Computed values

- ScIn$_{3}$AlN$_{5}$(100) surface [#44], film thickness 3.4 Å: GGA-PBEsol electron affinity 3.58 eV
- Sb$_{2}$S$_{3}$ [#11], two-dimensional (2D) nanosheet, 1 layer thick: EV93 electron affinity 3.42 eV
- ordered GaP$_{0.4}$Sb$_{0.6}$(11-20) surface [#160], film thickness 4.1 Å: TASK electron affinity 3.26 eV
- CsBeCl$_{3}$(110) surface [#12], film thickness 7.0 Å: r²SCAN electron affinity 0.64 eV
- RbSnCl3 [P21/m], (100) surface, 22.0 Å film: r2SCAN+D3(BJ)-ATM electron affinity 2.57 eV
- Hf$_{2}$ZrS$_{4}$Se$_{2}$, two-dimensional (2D) nanosheet: HSE electron affinity 4.92 eV
- Ca$_{2}$MnO$_{4}$, (010) slab, thickness: approx. 14 Å, indexing: ordered cell, substitution: Mg for outermost Ca: HSE electron affinity 4.71 eV
- CeBr$_{3}$(10-10) surface [#176], film thickness 13.8 Å: r²SCAN electron affinity 5.21 eV
- B8 MgTe(11-20) surface, film thickness 12.5 Å: TASK electron affinity 2.48 eV
- CdZnO2 [Cmc21], (110) surface, 9.1 Å film: GGA-PBEsol (remark: doubtful: the cells may differ in a second way, such as a distortion that only some of them made, so their differences needn't come from the stated change) electron affinity 5.25 eV
- SiAsS [#2], two-dimensional (2D) nanosheet, 4L: r2SCAN+D3(BJ) electron affinity 3.84 eV
- NiGeO$_{3}$(0001) surface [#148], film thickness 13.6 Å: HSE electron affinity 2.16 eV
- KAsF$_{6}$(010) surface [#12], film thickness 11.5 Å: vdW-DF3-opt1 electron affinity 3.96 eV
- CsHg$_{2}$GaTe$_{4}$(001) surface [#23], film thickness 9.4 Å: rMS-RPBEl electron affinity 3.39 eV
- Mg$_{2}$Nb$_{2}$O$_{7}$(010) surface [#12], film thickness 13.1 Å: N12-SX electron affinity 2.72 eV
- scheelite-type UGeO$_{4}$(001) surface, film thickness 5.5 Å: r²SCAN (remark: doubtful: the cell isn't fully relaxed) electron affinity 3.99 eV